Crystal  Case  Functional  Remark  Result
a free-standing (001) film of 4 cation layers cut from monoclinic (P21/c) HfO2  bare  one-shot HSE06 on r²SCAN+rVV10 orbitals and geometries  this method missed its lab check; the k-mesh can miss a band edge  ionisation energy I from bulk E_v (mean of top and bottom faces) 8.54 eV
isolated slab with 8 metal-atom layers built from bulk P42/nmc ZrO2 in the (112) orientation  3 adsorbed HCl per face per 37 Å² surface unit cell, indices based on a 3.6 × 3.6 × 5.2 Å unit cell  one-shot HSE06 on r²SCAN+rVV10 orbitals and geometries  not checked against measurements; it may have no barrier to the lower form; sensitive to the arrangement of H; only metastable; the k-mesh can miss a band edge  IP (average of both sides) 8.84 eV; electron affinity averaged over both surfaces 3.65 eV; computed band gap (counting any surface states) 5.19 eV
a free-standing (-101) film of 8 cation layers cut from monoclinic (P21/c) Hf0.5Zr0.5O2  Hf and Zr in alternate planes, with 4 H2O taken up on each face per 35 Å² cell  r²SCAN+rVV10  the same calculation in HSE06 missed its lab check; some molecules are loosely bound and turn easily; sensitive to the arrangement of H; the k-mesh can miss a band edge  ionisation energy I from bulk E_v (mean of top and bottom faces) 6.95 eV